Simulation summary

HSE run on rhombohedral MgZnSi2O6 (space group R3, No. 146), -1.2% uniaxial strain along [11-20] finished: theoretical smallest direct gap = 6.829 eV
GGA-PBEsol run on monoclinic Cu3In2AlO6 (space group C2/m, No. 12), -1% uniaxial strain along [100] finished: theoretical smallest direct gap = 1.284 eV
GGA-PBE run on zinc-blende AlP (space group F-43m) finished: theoretical smallest direct gap = 3.254 eV; vs experiment: smallest direct gap = 3.6 eV (298 K)
HSE06@PBE run on rhombohedral ordered AlAs0.5Sb0.5 (space group R3m, No. 160), +1% biaxial strain in the (0001) plane, other dimensions held finished: theoretical smallest direct gap = 0.994 eV
HSE06+D3(BJ) run on orthorhombic RbKAl2Br8 (space group Cmmm, No. 65) finished: theoretical smallest direct gap = 3.381 eV
r2SCAN+D3(BJ) run on trigonal ordered AlSe0.5S0.5 (space group P-3m1, No. 164) finished: theoretical smallest direct gap = 2.726 eV
GFN1-xTB (tight binding) run on ZrTi3O8 (space group P-4m2), at 12 GPa finished: theoretical smallest direct gap = 1.547 eV
WC run on wurtzite cadmium(II) sulfide (space group P6_3mc, No. 186) finished: theoretical smallest direct gap = 1.063 eV; vs experiment: band gap = 2.4 eV (295 K)